Calculated properties

According to DFT (r2SCAN), Tl4V2O7 (No. 164) has an average Bader volume of Tl of 28.2 Å³, an average Bader volume of V of 7.7 Å³ and an average Bader volume of O of 15.7 Å³. At the r2SCAN+rVV10 level, Y6IrAs2 (No. 189) shows an average Bader volume of Y of 18.8 Å³, an average Bader volume of Ir of 40.2 Å³ and an average Bader volume of As of 35.0 Å³. At the DFT (r2SCAN) level, Y4C2Te (No. 63) shows an average Bader volume of Y of 16.7 Å³, an average Bader volume of C of 22.3 Å³ and an average Bader volume of Te of 38.6 Å³. According to r2SCAN+U, CsCeCr2O8 (No. 12) has an average Bader volume of Cs of 37.4 Å³, an average Bader volume of Ce of 18.8 Å³, an average Bader volume of Cr of 7.4 Å³ and an average Bader volume of O of 19.0 Å³. At the DFT (r2SCAN) level, Y2Zr24O51 (No. 25) shows an average Bader volume of Y of 13.5 Å³, an average Bader volume of Zr of 9.9 Å³ and an average Bader volume of O of 12.2 Å³. According to r2SCAN+rVV10, Mg(ClO2)2·6H2O (No. 137) has an average Bader volume of Mg of 4.5 Å³, an average Bader volume of H of 1.8 Å³, an average Bader volume of Cl of 22.6 Å³ and an average Bader volume of O of 18.1 Å³. According to r2SCAN+rVV10, Sr6Bi3As (No. 14) has an average Bader volume of Sr of 24.3 Å³, an average Bader volume of Bi of 69.5 Å³ and an average Bader volume of As of 51.0 Å³. At the r2SCAN+rVV10 level, Cs2LiScCl6 (R-3m) shows an average Bader volume of Cs of 35.6 Å³, an average Bader volume of Li of 3.6 Å³, an average Bader volume of Sc of 9.5 Å³ and an average Bader volume of Cl of 30.7 Å³. According to DFT (r2SCAN), Nb2GaC (No. 166) has an average Bader volume of Nb of 13.7 Å³, an average Bader volume of Ga of 20.0 Å³ and an average Bader volume of C of 11.1 Å³. At the DFT (r2SCAN) level, CaPaNb2O8 (No. 82) shows an average Bader volume of Ca of 11.2 Å³, an average Bader volume of Pa of 16.1 Å³, an average Bader volume of Nb of 9.9 Å³ and an average Bader volume of O of 13.4 Å³. According to r2SCAN+rVV10, USbSe4 (C2/m) has an average Bader volume of U of 19.9 Å³, an average Bader volume of Sb of 22.2 Å³ and an average Bader volume of Se of 33.5 Å³. According to DFT (r2SCAN), CuMnRhSe4 (No. 74) has an average Bader volume of Cu of 15.2 Å³, an average Bader volume of Mn of 10.6 Å³, an average Bader volume of Rh of 15.3 Å³ and an average Bader volume of Se of 24.4 Å³. At the r2SCAN+U level, Li4CrGeO6 (C2) shows an average Bader volume of Li of 2.9 Å³, an average Bader volume of Cr of 6.7 Å³, an average Bader volume of Ge of 6.0 Å³ and an average Bader volume of O of 12.8 Å³. At the r2SCAN+U level, USnCl6 (No. 163) shows an average Bader volume of U of 19.2 Å³, an average Bader volume of Sn of 22.3 Å³ and an average Bader volume of Cl of 33.5 Å³. According to r2SCAN+rVV10, LiH2PO2 (C2/m) has an average Bader volume of Li of 3.0 Å³, an average Bader volume of H of 10.9 Å³, an average Bader volume of P of 4.9 Å³ and an average Bader volume of O of 20.0 Å³. According to DFT (r2SCAN), Zr3Co2Zn (No. 123) has an average Bader volume of Zr of 15.2 Å³, an average Bader volume of Co of 18.9 Å³ and an average Bader volume of Zn of 19.5 Å³. At the r2SCAN+rVV10 level, K3LaSb2Te6 (No. 12) shows an average Bader volume of K of 22.8 Å³, an average Bader volume of La of 23.9 Å³, an average Bader volume of Sb of 25.5 Å³ and an average Bader volume of Te of 48.7 Å³. At the r2SCAN+U level, BaYFe2O5 (No. 51) shows an average Bader volume of Ba of 22.1 Å³, an average Bader volume of Y of 12.1 Å³, an average Bader volume of Fe of 9.2 Å³ and an average Bader volume of O of 12.9 Å³. According to DFT (r2SCAN), Mg2Pd5Si (Pbam) has an average Bader volume of Mg of 5.2 Å³, an average Bader volume of Pd of 18.9 Å³ and an average Bader volume of Si of 12.0 Å³. According to DFT (r2SCAN), Sc6Ni2Ge (No. 71) has an average Bader volume of Sc of 15.0 Å³, an average Bader volume of Ni of 25.3 Å³ and an average Bader volume of Ge of 35.3 Å³. According to DFT (r2SCAN), Hf3ZrN3 (No. 217) has an average Bader volume of Hf of 13.5 Å³, an average Bader volume of Zr of 16.7 Å³ and an average Bader volume of N of 12.1 Å³. According to r2SCAN+rVV10, C10H5IO3 (No. 2) has an average Bader volume of C of 9.2 Å³, an average Bader volume of H of 6.0 Å³, an average Bader volume of O of 16.6 Å³ and an average Bader volume of I of 41.8 Å³. According to DFT (r2SCAN), Sr3Zn2Ga9 (No. 71) has an average Bader volume of Sr of 18.5 Å³, an average Bader volume of Zn of 18.8 Å³ and an average Bader volume of Ga of 21.8 Å³. At the DFT (r2SCAN) level, Ag3Zn4F12 (No. 204) shows an average Bader volume of Ag of 16.7 Å³, an average Bader volume of Zn of 8.4 Å³ and an average Bader volume of F of 12.8 Å³.